Computed values

Formula; Case; Theory; Remark; Result
an isolated pair of neutral Lu and Hg atoms; lowest electronic state found, relative to the separate atoms; scalar-relativistic r²SCAN; not checked against measurements; interaction energy (2.8 Å apart) -0.320 eV
Lu + Re system (two neutral atoms in free space); lowest state found, referenced to the free atoms; scalar-relativistic PBE0; "not checked against measurements; lacks spin-orbit coupling, which matters here"; "interaction energy (1.1 Å apart) 153.3 eV; interaction energy (1.2 Å apart) 92.47 eV; interaction energy (1.3 Å apart) 55.62 eV; interaction energy (1.4 Å apart) 33.03 eV; interaction energy (1.5 Å apart) 19.25 eV; interaction energy (1.6 Å apart) 11.05 eV"